DFT results

yttrium scandium indium nitride YScInN₃ [Imm2]
functional: BLYP
mean electron mass: 0.44 electron masses

C1 F1 K1 O3 Sr1 [P-6m2], +1.5% uniaxial strain along [0001]
functional: r2SCAN
mean electron mass: 0.61 electron masses

lithium gallium tin oxide LiGaSn₂O₆ [R3]
functional: revPBE+D3(BJ)
mean electron mass: 0.25 electron masses

indium gallium aluminum telluride InGa₂AlTe₄ [P3m1]
functional: vdW-DF-cx
remark: doubtful: the gap is so narrow that the bands may be inverted
mean electron mass: 0.28 electron masses

Ge1 Mg2 O6 Sn1 [Cc], +0.5% biaxial strain in the (100) plane
functional: AM05
mean electron mass: 0.36 electron masses

barium lead zirconium oxide BaPbZr₂O₆ [I4mm], +0.8% biaxial strain in the (001) plane
functional: PBEsol
mean electron mass: 0.58 electron masses

C1 O4 Si1 [P321]
functional: MS2
mean electron mass: 0.60 electron masses

Al4 S1 Se3 [P3m1]
functional: PBE+D3(BJ)
mean electron mass: 0.68 electron masses

cadmium(II) fluoride (CdF₂) [P3₁21]
functional: LDA
mean electron mass: 0.33 electron masses
lab value: CdF2 (Fm-3m): electron mass 0.4 m_e

disodium selenide (Na₂Se) [P6₃/mmc], at 0.5 GPa
functional: WC
mean electron mass: 0.17 electron masses

KGaSnO4 [P63]
functional: LDA
mean electron mass: 0.34 electron masses

gallium aluminum nitride GaAl₂N₃ [Cm], -0.5% biaxial strain in the (001) plane
functional: PBE
mean electron mass: 0.26 electron masses

lanthanum lutetium aluminum oxide LaLuAl₂O₆ [I-42m], -1.2% biaxial strain in the (100) plane
functional: PBEsol
mean electron mass: 0.70 electron masses

ScYTa2O8 [C2]
functional: PBE
remark: doubtful
mean electron mass: 1.41 electron masses

Li1 Na1 Nb1 S6 Sb1 [R3]
functional: PBE
mean electron mass: 0.34 electron masses

lutetium gallium aluminum sulfide LuGa₂AlS₆ [R3], +4.5% biaxial strain in the (0001) plane
functional: PBEsol
mean electron mass: 0.17 electron masses

layered perovskite Li₂La₂Ti₃O₁₀, +1.5% biaxial strain in the (110) plane
functional: r2SCAN
mean electron mass: 0.62 electron masses

beryllium cadmium mercury selenide BeCd₂HgSe₄ [Pmm2]
functional: GLLB-SC
mean electron mass: 0.11 electron masses

magnesium cobalt oxide MgCoO₂ [P3m1]
functional: PBE
remark: not the ground state; doubtful
mean electron mass: 1.52 electron masses

magnesium zinc selenide MgZnSe₂ [R3m]
functional: WC
mean electron mass: 0.13 electron masses

gold monochloride (AuCl), 2D slab, -1% biaxial strain in its plane
functional: PBE+D3
mean electron mass: 2.57 electron masses

ScSbSe2Te [R3m]
functional: PBE+D3(BJ)
mean electron mass: 0.55 electron masses

B1 In1 N2 [P3m1]
functional: r2SCAN
mean electron mass: 0.20 electron masses

strontium titanium zirconium oxide Sr₂TiZrO₆ [P4/mmm]
functional: PBEsol
remark: doubtful
mean electron mass: 0.66 electron masses